First-principles data

At the PBEsol+SOC level, a cadmium atom occupying a copper lattice site in copper germanium telluride in Imm2, no. 44 (with 25% cadmium) shows a density of states within about 0.4 eV of the Fermi energy of 0.223 states/eV per atom.

According to DFT-HSE06, a bismuth atom occupying an iron lattice site in iron monoboride in Cmcm, no. 63 (substituted fraction x = 1/12) has a density of states within about 0.4 eV of the Fermi energy of 0.224 states/eV per atom, a spin polarisation in the vicinity of the Fermi level of -31.88 %, a total spin magnetic moment of the cell of 30.57 μ_B and a highest spin moment of any atom of 3.087 μ_B.

At the DFT-r2SCAN level, a mercury atom occupying a silver lattice site in Ag3 Cr1 Se4 in P-43m, no. 215 (substituted fraction x = 1/12) shows a density of states within about 0.4 eV of the Fermi energy of 0.489 states/eV per atom, a spin polarisation in the vicinity of the Fermi level of 36.47 %, a total spin magnetic moment of the cell of 5.685 μ_B and a highest spin moment of any atom of 2.255 μ_B.

According to DFT-HSE06, Al3 Cu3 Pt4 in P1, no. 1 has a density of states within about 0.4 eV of the Fermi energy of 0.308 states/eV per atom.

At the DFT-PBEsol level, a sodium atom occupying a barium lattice site in Ba2 Nb5 O9 in P4/mmm, no. 123 (substituted fraction x = 1/4) shows a density of states within about 0.4 eV of the Fermi energy of 0.219 states/eV per atom.

At the DFT-r2SCAN level, cesium hexafluoroiridate(IV) in Fm-3m, no. 225 (remark: doubtful: the run may have ended in a false, metastable or unconverged electronic or spin state) shows a density of states within about 0.4 eV of the Fermi energy of 0.491 states/eV per atom and a spin polarisation in the vicinity of the Fermi level of -90.05 %.

At the DFT-r2SCAN level, a cadmium atom occupying a silver lattice site (16-fold site) in Ag6 Au7 in R-3m, no. 166 (substituted fraction x = 1/24) shows a density of states within about 0.4 eV of the Fermi energy of 0.249 states/eV per atom.

At the DFT-r2SCAN level, Hf2MnFeIr2Al2 in P-4m2 shows a density of states within about 0.4 eV of the Fermi energy of 0.500 states/eV per atom, a spin polarisation in the vicinity of the Fermi level of 9.45 % and a highest spin moment of any atom of 3.886 μ_B.

At the vdW-DF-C09 level, Sc3Ni8Sn in Cm shows a density of states within about 0.4 eV of the Fermi energy of 0.878 states/eV per atom.

At the v2-sregTM level, Co1 Ir1 in R3m, no. 160 (remark: not the ground state) shows a density of states within about 0.4 eV of the Fermi energy of 1.180 states/eV per atom, a spin polarisation in the vicinity of the Fermi level of -21.70 % and a highest spin moment of any atom of 1.808 μ_B.

According to r2SCAN-L, a tin atom occupying a gallium lattice site in Ga1 Ru4 Ti5 in P4/mmm, no. 123 (substituted fraction x = 1/4) has a density of states within about 0.4 eV of the Fermi energy of 0.671 states/eV per atom.

According to r2SCAN+D3(BJ)-ATM+SOC, a sulfur atom occupying a selenium lattice site in Ga1 In2 Se1 Te2 in C2, no. 5 (substituted fraction x = 1/5) has a density of states within about 0.4 eV of the Fermi energy of 0.376 states/eV per atom.